DFT results

crystal & symmetry & case & theory & remark & result \\
\hline
amorphous SiO$_2$ surface with an OH density of 4.1 nm⁻² & - & reaction O-H* + Ru(dmbd)(CO)3 → O-Ru(CO)3(dmbd·H)* (Ru(dmbd)(CO)3 = tricarbonyl(2,3-dimethylbutadiene)ruthenium) at a full inhibitor layer of trimethoxy(propyl)silane (bound by Si(nPr)(OMe)3 + H* → SiC5H13O2* + CH4O; 2.8 per nm²), less one molecule per cell,, 1.45 nm² cell & optB88-vdW//r2SCAN+rVV10 & not checked against measurements; one patch of a glass that a learned potential made; the slab has a lower form & reaction energy from the separated reactants to the adsorbed products -0.10 eV \\
interstitial Cd atom in OSG (SiCOH) with two methyl groups per three Si atoms & - & charge 0, mean over cells & r2SCAN+rVV10 on r2SCAN geometries & not checked against measurements; the glass is a bond-switching model & barrier to diffuse 10 Å from its lowest-energy site 0.53 eV \\
fluorinated m-HfO$_2$($\bar{1}$11) (18.3 F/nm²) with adsorbed W(CO)$_6$ & - & coverage 0.76 per nm², intact & r2SCAN+rVV10 & the surface is metastable, as it has a lower form; a bond of the surface opens & net QTAIM charge of the adsorbate 0.06 e; adsorbate-induced shift of the vacuum level -0.55 eV \\
MoSi2 & I4/mmm & C11b structure, under a constant hydrostatic pressure of 8 GPa, in tension along [100], other stresses relaxed, stress and strain counted from the hydrostatic state & DFT (r2SCAN) & past the first instability in r2SCAN & ρv² of the slowest elastic wave at 15% elongation 65.0 GPa \\
Si-Ge bond breaking by H$_2$F$_3$⁻(aq) in SiGe modeled as a Si(GeH$_3$)(OH)$_2$-GeH$_3$ cluster & - & 3 further explicit waters, etchant at 1 mol/L, associative path & r2SCAN-D4/SMD//B3LYP-D4 & this method missed its lab check; ωB97M-V's barriers for Ge and SiGe are far above those from measured etch rates & largest free energy barrier at 25 °C measured from the reactants or any preceding minimum 44.3 kJ mol⁻¹; log10 of the per-bond transition state theory rate in s⁻¹ at 25 °C in 1 M etchant 5.0 \\
Ta-doped polar orthorhombic (Pca2_1) ZrO$_2$ with Ta on 12.5% of the cation sites and compensating vacancies on 3.12% of the cation sites & - & stress-free, one quasi-random Zr27Ta4O64 cell, single domain, axis 1 the long one and 3 along the polarization as counted from fluorite & r2SCAN+rVV10 & not checked against measurements & elastic stiffness coefficient c44 (Voigt notation) 79 GPa; elastic stiffness coefficient c55 (Voigt notation) 84 GPa; elastic stiffness coefficient c66 (Voigt notation) 119 GPa \\
Al(CH$_3$CH(CH$_2$)CH$_3$)2F → Al(CH$_3$CH(CH$_2$)CH$_3$)2 + F (all species adsorbed, Al$_3$Ti(110), Al termination) & - & - & harmonic transition-state theory on optB88-vdW//rev-vdW-DF2 & the same calculation in rev-vdW-DF2 missed its lab check on barriers; only an estimate, as no saddle converged & log10(k$_f$/s⁻¹) at 200 °C 7.5; log10(k$_f$/s⁻¹) at 300 °C 8.5; log10(k$_f$/s⁻¹) at 400 °C 9.2; log10 of the site-normalized backward rate constant in s⁻¹ at unit coverages, 300 °C 10.8; log10 of the reaction probability per gas-surface collision at 300 °C 0.0 \\
RhAl & No. 221 & randomly distributed Rh vacancies, 6.1 per 100 lattice sites, or 12% of the Rh sites & DFT-PBEsol & - & r.m.s. atomic displacement √⟨u²⟩ relative to the lattice sites 0.06 Å; largest principal strain against the perfect crystal at equal volume (in any cell, uncertain by up to 2 points) 0.3 % \\
RuAl & Pm-3m & in shear on (110) along [1-11], other stresses relaxed & DFT (r2SCAN) & - & minimum acoustic wave modulus ρv_min² (14% shear strain) 69.7 GPa; minimum acoustic wave modulus ρv_min² (17.5% shear strain) 54.0 GPa \\
rhombohedral BaTiO$_3$ & No. 160 & interstitial F & hybrid DFT (HSE06) & - & nearest-neighbour distance d$_{NN}$ of F (neighbour: Ti), charge +1 2.08 Å; nearest-neighbour distance d$_{NN}$ of F (neighbour: Ti), charge -1 2.13 Å \\
4H-SiC & - & Hf atom occupying a C lattice site, 4H polytype, hexagonal (h) C site, charge +2, Hf relaxed off the site, like an interstitial beside a vacancy & HSE06 (partly with r2SCAN force constants) + T-matrix & not checked against measurements; the defect's scattering is probably a little low; a weak resonance can come from the cell's size; from a small supercell, whose images affect the defect strongly & resonant frequency of phonon–defect scattering 3.3 THz \\
amorphous Al$_2$O$_3$ surface with an OH density of 7.2 nm⁻² & - & reaction [C6H6N]* + Mo(NtBu)2(NMe2)2 → NMe2* + [C6H6N]Mo(NtBu)2(NMe2) (Mo(NtBu)2(NMe2)2 = bis(tert-butylimido)bis(dimethylamido)molybdenum) at a full inhibitor layer of aniline (bound by aniline + OH* → C6H6N* + H2O; 4.5 per nm²), 1.11 nm² cell & optB88-vdW//r2SCAN+rVV10 & not checked against measurements; a surface atom is drawn up, over an unknown barrier; one patch of a glass that a learned potential made; the slab has a lower form & energy of the separated products relative to the separated reactants 3.37 eV \\